{"compound": "Ti2Ru3As2", "space_group": "R3m", "system": "holes", "method": "r2SCAN with spin–orbit coupling", "remark": "The undoped crystal's own electrons and holes change the coefficient by 10 μV/K or more up to 10¹⁸ per cm³ at 600 K and up to 10¹⁹ at 900 K, and the second set's often at heavier doping and lower temperature too. Those values hang on the gap, and on giving electrons and holes the same relaxation time. r2SCAN usually makes a gap too narrow. HSE06 gives these bands a gap of 0.86 eV", "600 K Seebeck coefficient when doped to 1e+18 carriers per cubic centimeter [uV/K]": 373, "600 K Seebeck coefficient when doped to 1e+19 carriers per cubic centimeter [uV/K]": 371, "600 K Seebeck coefficient when doped to 1e+20 carriers per cubic centimeter [uV/K]": 201, "600 K Seebeck coefficient when doped to 1e+21 carriers per cubic centimeter [uV/K]": 78}
{"compound": "CsCO2N5", "space_group": "C2/c", "system": "negative charge carriers (e⁻)", "method": "r2SCAN with spin–orbit coupling", "remark": "The electrons are so heavy that they may hop rather than move in bands, which the calculation assumes", "600 K Seebeck coefficient when doped to 1e+18 carriers per cubic centimeter [uV/K]": -861, "600 K Seebeck coefficient when doped to 1e+19 carriers per cubic centimeter [uV/K]": -663, "600 K Seebeck coefficient when doped to 1e+20 carriers per cubic centimeter [uV/K]": -464, "600 K Seebeck coefficient when doped to 1e+21 carriers per cubic centimeter [uV/K]": -266}
{"compound": "W2SeS3", "space_group": "P-6m2", "system": "negative charge carriers (e⁻)", "method": "HSE06 with spin–orbit coupling", "600 K Seebeck coefficient when doped to 1e+18 carriers per cubic centimeter [uV/K]": -626, "600 K Seebeck coefficient when doped to 1e+19 carriers per cubic centimeter [uV/K]": -428, "600 K Seebeck coefficient when doped to 1e+20 carriers per cubic centimeter [uV/K]": -236, "600 K Seebeck coefficient when doped to 1e+21 carriers per cubic centimeter [uV/K]": -93}
{"compound": "MgBeSn2As4", "space_group": "I-4", "system": "negative charge carriers (e⁻)", "method": "HSE06 with spin–orbit coupling", "600 K Seebeck coefficient when doped to 1e+18 carriers per cubic centimeter [uV/K]": -482, "600 K Seebeck coefficient when doped to 1e+19 carriers per cubic centimeter [uV/K]": -289, "600 K Seebeck coefficient when doped to 1e+20 carriers per cubic centimeter [uV/K]": -129, "600 K Seebeck coefficient when doped to 1e+21 carriers per cubic centimeter [uV/K]": -75}
{"compound": "Ba2Cu3P4", "space_group": "Ibam", "system": "holes", "method": "r2SCAN with spin–orbit coupling", "remark": "The undoped crystal's own electrons and holes change the coefficient by 10 μV/K or more up to 10²¹ per cm³ at 300 K, up to 10²¹ at 600 K and up to 10²¹ at 900 K, and the second set's often at heavier doping and lower temperature too. Those values, of which some even have their sign reversed, hang on the overlap, and on giving electrons and holes the same relaxation time. r2SCAN can close a real gap. HSE06 gives these bands no gap", "600 K Seebeck coefficient when doped to 1e+18 carriers per cubic centimeter [uV/K]": 0, "600 K Seebeck coefficient when doped to 1e+19 carriers per cubic centimeter [uV/K]": 0, "600 K Seebeck coefficient when doped to 1e+20 carriers per cubic centimeter [uV/K]": -1, "600 K Seebeck coefficient when doped to 1e+21 carriers per cubic centimeter [uV/K]": -12}
{"compound": "MgZnTe2", "space_group": "R3m", "system": "negative charge carriers (e⁻)", "method": "HSE06 with spin–orbit coupling", "600 K Seebeck coefficient when doped to 1e+18 carriers per cubic centimeter [uV/K]": -342, "600 K Seebeck coefficient when doped to 1e+19 carriers per cubic centimeter [uV/K]": -161, "600 K Seebeck coefficient when doped to 1e+20 carriers per cubic centimeter [uV/K]": -55}
{"compound": "InMo3Se3", "space_group": "P63/m", "system": "holes", "method": "HSE06 with spin–orbit coupling", "600 K Seebeck coefficient when doped to 1e+18 carriers per cubic centimeter [uV/K]": 2, "600 K Seebeck coefficient when doped to 1e+19 carriers per cubic centimeter [uV/K]": 3, "600 K Seebeck coefficient when doped to 1e+20 carriers per cubic centimeter [uV/K]": 2}
{"compound": "BiGaO3", "space_group": "P4mm", "system": "negative charge carriers (e⁻)", "method": "r2SCAN with spin–orbit coupling", "600 K Seebeck coefficient when doped to 1e+18 carriers per cubic centimeter [uV/K]": -467, "600 K Seebeck coefficient when doped to 1e+19 carriers per cubic centimeter [uV/K]": -272, "600 K Seebeck coefficient when doped to 1e+20 carriers per cubic centimeter [uV/K]": -106}
{"compound": "Bi4Se3S3", "space_group": "Pmc21", "system": "electrons", "method": "HSE06 with spin–orbit coupling", "600 K Seebeck coefficient when doped to 1e+18 carriers per cubic centimeter [uV/K]": -572, "600 K Seebeck coefficient when doped to 1e+19 carriers per cubic centimeter [uV/K]": -374, "600 K Seebeck coefficient when doped to 1e+20 carriers per cubic centimeter [uV/K]": -181, "600 K Seebeck coefficient when doped to 1e+21 carriers per cubic centimeter [uV/K]": -43}
{"compound": "KNaS", "space_group": "Pnma", "system": "negative charge carriers (e⁻)", "method": "HSE06 with spin–orbit coupling", "600 K Seebeck coefficient when doped to 1e+18 carriers per cubic centimeter [uV/K]": -430, "600 K Seebeck coefficient when doped to 1e+19 carriers per cubic centimeter [uV/K]": -238, "600 K Seebeck coefficient when doped to 1e+20 carriers per cubic centimeter [uV/K]": -84}
{"compound": "K2CN2 (potassium carbodiimide)", "space_group": "C2/m", "system": "holes", "method": "HSE06 with spin–orbit coupling", "600 K Seebeck coefficient when doped to 1e+18 carriers per cubic centimeter [uV/K]": 820, "600 K Seebeck coefficient when doped to 1e+19 carriers per cubic centimeter [uV/K]": 622, "600 K Seebeck coefficient when doped to 1e+20 carriers per cubic centimeter [uV/K]": 424, "600 K Seebeck coefficient when doped to 1e+21 carriers per cubic centimeter [uV/K]": 228}
{"compound": "MgCdSe2", "space_group": "R3m", "system": "holes", "method": "HSE06 with spin–orbit coupling", "600 K Seebeck coefficient when doped to 1e+18 carriers per cubic centimeter [uV/K]": 600, "600 K Seebeck coefficient when doped to 1e+19 carriers per cubic centimeter [uV/K]": 404, "600 K Seebeck coefficient when doped to 1e+20 carriers per cubic centimeter [uV/K]": 223, "600 K Seebeck coefficient when doped to 1e+21 carriers per cubic centimeter [uV/K]": 89}
{"compound": "loellingite iron diarsenide", "system": "holes", "method": "r2SCAN with spin–orbit coupling", "remark": "The undoped crystal's own electrons and holes change the coefficient by 10 μV/K or more up to 10¹⁹ per cm³ at 600 K and up to 10²⁰ at 900 K, and the second set's often at heavier doping and lower temperature too. Those values, of which some even have their sign reversed, hang on the gap, and on giving electrons and holes the same relaxation time. r2SCAN usually makes a gap too narrow. HSE06 gives these bands a gap of 1.29 eV", "600 K Seebeck coefficient when doped to 1e+18 carriers per cubic centimeter [uV/K]": -63, "600 K Seebeck coefficient when doped to 1e+19 carriers per cubic centimeter [uV/K]": 320, "600 K Seebeck coefficient when doped to 1e+20 carriers per cubic centimeter [uV/K]": 426, "600 K Seebeck coefficient when doped to 1e+21 carriers per cubic centimeter [uV/K]": 238}
{"compound": "AgMgGaF6", "space_group": "P-31c", "system": "negative charge carriers (e⁻)", "method": "HSE06 with spin–orbit coupling", "600 K Seebeck coefficient when doped to 1e+18 carriers per cubic centimeter [uV/K]": -501, "600 K Seebeck coefficient when doped to 1e+19 carriers per cubic centimeter [uV/K]": -305, "600 K Seebeck coefficient when doped to 1e+20 carriers per cubic centimeter [uV/K]": -132}
{"compound": "K4UO5", "space_group": "P-1", "system": "electrons", "method": "r2SCAN with spin–orbit coupling", "remark": "The electrons are so heavy that they may hop rather than move in bands, which the calculation assumes", "600 K Seebeck coefficient when doped to 1e+18 carriers per cubic centimeter [uV/K]": -758, "600 K Seebeck coefficient when doped to 1e+19 carriers per cubic centimeter [uV/K]": -559, "600 K Seebeck coefficient when doped to 1e+20 carriers per cubic centimeter [uV/K]": -360, "600 K Seebeck coefficient when doped to 1e+21 carriers per cubic centimeter [uV/K]": -151}
{"compound": "antiperovskite Sc3TlC", "system": "holes", "method": "r2SCAN with spin–orbit coupling", "remark": "The undoped crystal's own electrons and holes change the coefficient by 10 μV/K or more up to 10²⁰ per cm³ at 300 K, up to 10²⁰ at 600 K and up to 10²¹ at 900 K, and the second set's often at heavier doping and lower temperature too. Those values, of which some even have their sign reversed, hang on the overlap, and on giving electrons and holes the same relaxation time. r2SCAN can close a real gap. HSE06 gives these bands no gap", "600 K Seebeck coefficient when doped to 1e+18 carriers per cubic centimeter [uV/K]": -1, "600 K Seebeck coefficient when doped to 1e+19 carriers per cubic centimeter [uV/K]": 4, "600 K Seebeck coefficient when doped to 1e+20 carriers per cubic centimeter [uV/K]": 47, "600 K Seebeck coefficient when doped to 1e+21 carriers per cubic centimeter [uV/K]": 103}
{"compound": "NdTeCl", "space_group": "P4/nmm", "system": "holes", "method": "HSE06", "600 K Seebeck coefficient when doped to 1e+18 carriers per cubic centimeter [uV/K]": 588, "600 K Seebeck coefficient when doped to 1e+19 carriers per cubic centimeter [uV/K]": 390, "600 K Seebeck coefficient when doped to 1e+20 carriers per cubic centimeter [uV/K]": 198, "600 K Seebeck coefficient when doped to 1e+21 carriers per cubic centimeter [uV/K]": 52}
{"compound": "Ag2HgSiTeS3", "space_group": "Cm", "system": "holes", "method": "r2SCAN with spin–orbit coupling", "remark": "The undoped crystal's own electrons and holes change the coefficient by 10 μV/K or more up to 10¹⁸ per cm³ at 600 K and up to 10¹⁹ at 900 K, and the second set's often at heavier doping and lower temperature too. Those values, of which some even have their sign reversed, hang on the gap, and on giving electrons and holes the same relaxation time. r2SCAN usually makes a gap too narrow. HSE06 gives these bands a gap of 1.09 eV", "600 K Seebeck coefficient when doped to 1e+18 carriers per cubic centimeter [uV/K]": 535, "600 K Seebeck coefficient when doped to 1e+19 carriers per cubic centimeter [uV/K]": 449, "600 K Seebeck coefficient when doped to 1e+20 carriers per cubic centimeter [uV/K]": 257, "600 K Seebeck coefficient when doped to 1e+21 carriers per cubic centimeter [uV/K]": 91}
{"compound": "rocksalt erbium phosphide", "system": "negative charge carriers (e⁻)", "method": "HSE06", "600 K Seebeck coefficient when doped to 1e+18 carriers per cubic centimeter [uV/K]": -11, "600 K Seebeck coefficient when doped to 1e+19 carriers per cubic centimeter [uV/K]": -11, "600 K Seebeck coefficient when doped to 1e+20 carriers per cubic centimeter [uV/K]": -14, "600 K Seebeck coefficient when doped to 1e+21 carriers per cubic centimeter [uV/K]": -30}
{"compound": "ZnIn2Se3S", "space_group": "P1", "system": "holes", "method": "HSE06 with spin–orbit coupling", "600 K Seebeck coefficient when doped to 1e+18 carriers per cubic centimeter [uV/K]": 604, "600 K Seebeck coefficient when doped to 1e+19 carriers per cubic centimeter [uV/K]": 409, "600 K Seebeck coefficient when doped to 1e+20 carriers per cubic centimeter [uV/K]": 233, "600 K Seebeck coefficient when doped to 1e+21 carriers per cubic centimeter [uV/K]": 102}
{"compound": "Pt3Ge", "space_group": "I4/mcm", "system": "negative charge carriers (e⁻)", "method": "HSE06 with spin–orbit coupling", "600 K Seebeck coefficient when doped to 1e+18 carriers per cubic centimeter [uV/K]": 36, "600 K Seebeck coefficient when doped to 1e+19 carriers per cubic centimeter [uV/K]": 35, "600 K Seebeck coefficient when doped to 1e+20 carriers per cubic centimeter [uV/K]": 17, "600 K Seebeck coefficient when doped to 1e+21 carriers per cubic centimeter [uV/K]": -47}
{"compound": "Sc6TeO12", "space_group": "R-3", "system": "holes", "method": "r2SCAN with spin–orbit coupling", "600 K Seebeck coefficient when doped to 1e+18 carriers per cubic centimeter [uV/K]": 840, "600 K Seebeck coefficient when doped to 1e+19 carriers per cubic centimeter [uV/K]": 641, "600 K Seebeck coefficient when doped to 1e+20 carriers per cubic centimeter [uV/K]": 443, "600 K Seebeck coefficient when doped to 1e+21 carriers per cubic centimeter [uV/K]": 246}
{"compound": "Zn(NO3)2·2H2O", "space_group": "P21/c", "system": "holes", "method": "r2SCAN with spin–orbit coupling", "600 K Seebeck coefficient when doped to 1e+18 carriers per cubic centimeter [uV/K]": 737, "600 K Seebeck coefficient when doped to 1e+19 carriers per cubic centimeter [uV/K]": 539, "600 K Seebeck coefficient when doped to 1e+20 carriers per cubic centimeter [uV/K]": 341, "600 K Seebeck coefficient when doped to 1e+21 carriers per cubic centimeter [uV/K]": 152}
{"compound": "CaYCuTe3", "space_group": "P21/m", "system": "negative charge carriers (e⁻)", "method": "r2SCAN with spin–orbit coupling", "remark": "The undoped crystal's own electrons and holes change the coefficient by 10 μV/K or more up to 10¹⁸ per cm³ at 600 K and up to 10¹⁹ at 900 K, and the second set's often at heavier doping and lower temperature too. Those values hang on the gap, and on giving electrons and holes the same relaxation time. r2SCAN usually makes a gap too narrow. HSE06 gives these bands a gap of 0.91 eV", "600 K Seebeck coefficient when doped to 1e+18 carriers per cubic centimeter [uV/K]": -422, "600 K Seebeck coefficient when doped to 1e+19 carriers per cubic centimeter [uV/K]": -321, "600 K Seebeck coefficient when doped to 1e+20 carriers per cubic centimeter [uV/K]": -130}
{"compound": "AlSb (aluminum antimonide)", "space_group": "P42/mnm", "system": "negative charge carriers (e⁻)", "method": "HSE06 with spin–orbit coupling", "600 K Seebeck coefficient when doped to 1e+18 carriers per cubic centimeter [uV/K]": -476, "600 K Seebeck coefficient when doped to 1e+19 carriers per cubic centimeter [uV/K]": -284, "600 K Seebeck coefficient when doped to 1e+20 carriers per cubic centimeter [uV/K]": -135, "600 K Seebeck coefficient when doped to 1e+21 carriers per cubic centimeter [uV/K]": -77}
{"compound": "Li(NH3)B3H8", "space_group": "Cc", "system": "negative charge carriers (e⁻)", "method": "HSE06 with spin–orbit coupling", "600 K Seebeck coefficient when doped to 1e+18 carriers per cubic centimeter [uV/K]": -681, "600 K Seebeck coefficient when doped to 1e+19 carriers per cubic centimeter [uV/K]": -483, "600 K Seebeck coefficient when doped to 1e+20 carriers per cubic centimeter [uV/K]": -290, "600 K Seebeck coefficient when doped to 1e+21 carriers per cubic centimeter [uV/K]": -117}
{"compound": "CuGaOS", "space_group": "P21/c", "system": "negative charge carriers (e⁻)", "method": "r2SCAN with spin–orbit coupling", "remark": "The undoped crystal's own electrons and holes change the coefficient by 10 μV/K or more up to 10¹⁸ per cm³ at 600 K and up to 10¹⁹ at 900 K, and the second set's often at heavier doping and lower temperature too. Those values hang on the gap, and on giving electrons and holes the same relaxation time. r2SCAN usually makes a gap too narrow. HSE06 gives these bands a gap of 1.33 eV", "600 K Seebeck coefficient when doped to 1e+18 carriers per cubic centimeter [uV/K]": -288, "600 K Seebeck coefficient when doped to 1e+19 carriers per cubic centimeter [uV/K]": -186, "600 K Seebeck coefficient when doped to 1e+20 carriers per cubic centimeter [uV/K]": -65}
{"compound": "CsAl(NH2)4", "space_group": "P4/n", "system": "holes", "method": "r2SCAN with spin–orbit coupling", "remark": "The holes are so heavy that they may hop rather than move in bands, which the calculation assumes", "600 K Seebeck coefficient when doped to 1e+18 carriers per cubic centimeter [uV/K]": 809, "600 K Seebeck coefficient when doped to 1e+19 carriers per cubic centimeter [uV/K]": 611, "600 K Seebeck coefficient when doped to 1e+20 carriers per cubic centimeter [uV/K]": 412, "600 K Seebeck coefficient when doped to 1e+21 carriers per cubic centimeter [uV/K]": 209}
{"compound": "HfTi2Ni3PdAs4", "space_group": "Pm", "system": "holes", "method": "HSE06 with spin–orbit coupling", "600 K Seebeck coefficient when doped to 1e+18 carriers per cubic centimeter [uV/K]": -14, "600 K Seebeck coefficient when doped to 1e+19 carriers per cubic centimeter [uV/K]": -13, "600 K Seebeck coefficient when doped to 1e+20 carriers per cubic centimeter [uV/K]": -3, "600 K Seebeck coefficient when doped to 1e+21 carriers per cubic centimeter [uV/K]": 47}
{"compound": "double perovskite Ba2YSbO6", "space_group": "Fm-3m", "system": "holes", "method": "r2SCAN with spin–orbit coupling", "600 K Seebeck coefficient when doped to 1e+18 carriers per cubic centimeter [uV/K]": 816, "600 K Seebeck coefficient when doped to 1e+19 carriers per cubic centimeter [uV/K]": 618, "600 K Seebeck coefficient when doped to 1e+20 carriers per cubic centimeter [uV/K]": 419, "600 K Seebeck coefficient when doped to 1e+21 carriers per cubic centimeter [uV/K]": 222}
{"compound": "K4I2O9", "space_group": "P63/mmc", "system": "electrons", "method": "HSE06 with spin–orbit coupling", "600 K Seebeck coefficient when doped to 1e+18 carriers per cubic centimeter [uV/K]": -528, "600 K Seebeck coefficient when doped to 1e+19 carriers per cubic centimeter [uV/K]": -331, "600 K Seebeck coefficient when doped to 1e+20 carriers per cubic centimeter [uV/K]": -147, "600 K Seebeck coefficient when doped to 1e+21 carriers per cubic centimeter [uV/K]": -35}
{"compound": "BaY2O4 (barium yttrium oxide)", "space_group": "Cmcm", "system": "negative charge carriers (e⁻)", "method": "r2SCAN with spin–orbit coupling", "600 K Seebeck coefficient when doped to 1e+18 carriers per cubic centimeter [uV/K]": -532, "600 K Seebeck coefficient when doped to 1e+19 carriers per cubic centimeter [uV/K]": -335, "600 K Seebeck coefficient when doped to 1e+20 carriers per cubic centimeter [uV/K]": -153, "600 K Seebeck coefficient when doped to 1e+21 carriers per cubic centimeter [uV/K]": -42}